{"formula": "GaFe6Ge2", "sg": "P-62m, no. 189", "xc": "MACE-MPA-0 (machine-learned potential)", "elastic modulus C44 [GPa]": 51.70, "Poisson's ratio (Voigt–Reuss–Hill average)": 0.389, "polycrystalline longitudinal elastic wave velocity vl [km/s]": 5.013, "transverse wave speed cT in a polycrystalline solid [km/s]": 2.138, "ΘD (elastic) [K]": 309.3}
{"formula": "HfZr7C4As", "sg": "R3m", "xc": "MACE-MPA-0 (machine-learned potential)", "elastic modulus C44 [GPa]": 41.39, "Poisson's ratio (Voigt–Reuss–Hill average)": 0.281, "polycrystalline longitudinal elastic wave velocity vl [km/s]": 5.228, "transverse wave speed cT in a polycrystalline solid [km/s]": 2.886, "ΘD (elastic) [K]": 365.8}